Calculated properties

monoclinic cobalt gold fluoride CoAu2F8 (space group #12) | r2SCAN+U+rVV10 | net moment: 0.35 μB/atom
UGeS (space group P4/nmm) | DFT-r2SCAN | resistivity times mean free path along worst axis: 512 ×10⁻¹⁶ Ω m²
Fe10O11F9 (space group Pm) | DFT-HSE06 | theoretical least direct gap: 2.03 eV
LiCeYS4 (space group Imma) | r2SCAN+rVV10 | hole mass (along a): 0.48 m_e | hole mass (along b): 40 m_e | hole mass (along c): 49 m_e
tetragonal rubidium gallium telluride RbGaTe2 (space group #140) | r2SCAN+rVV10 | nearest neighbours (Ga–Te): 2.65 Å | nearest neighbours (Rb–Rb): 3.51 Å
trigonal cesium calcium cadmium bromide Cs3Ca2CdBr9 (space group #164) | r2SCAN+rVV10 | electron density of states mass: 0.51 m_e | effective density of conduction states at 300 K: 9.3e+18 per cm³ | distance to the next conduction band: 1.45 eV | hole mass: 1.8 m_e | hole density of states mass: 6.8 m_e | effective density of valence states at 300 K: 4.5e+20 per cm³
tetragonal PbCs2Br2Cl4 (space group #139) | r2SCAN+rVV10 shifted to the HSE06 gap | refractive index at long wavelengths: 1.92 | electronic permittivity: 3.69 | refractive index at 589 nm: 2.15 | birefringence at long wavelengths: 0.087 | birefringence at 589 nm: 0.113 | onset of direct absorption at 1 per μm: 2.14 eV
tetragonal Zr2RuGa8 intermetallic (space group #123) | DFT-r2SCAN | elastic constant (C11): 183 GPa | elastic constant (C12): 66.9 GPa | elastic constant (C13): 78.7 GPa | elastic constant (C33): 201 GPa | elastic constant (C44): 46.2 GPa | elastic constant (C66): 34.9 GPa
monoclinic SnCdCu2Te3Se (space group #8) | r2SCAN+rVV10 | electrons per atom (filled shells, Sn 5p): 2.2 | electrons per atom (filled shells, Te 5s): 1.8 | band centre from the valence band top (filled shells, Te 5s): -11.75 eV | electrons per atom (filled shells, Te 5p): 4.6 | band centre from the valence band top (filled shells, Te 5p): -3.20 eV | electrons per atom (filled shells, Se 4p): 4.8
orthorhombic barium copper silicide BaCu2Si (space group #59) | DFT-r2SCAN | states at the Fermi level: 0.28 per eV per atom
hexagonal HoHg3 intermetallic (space group #194) | DFT-r2SCAN | volume: 23.0 Å³/atom
monoclinic barium cobalt chromium oxide BaCoCr2O8 (space group #12) | r2SCAN+U | nearest neighbours (Cr–O): 1.63 Å | nearest neighbours (Co–O): 2.04 Å | nearest neighbours (Ba–O): 2.79 Å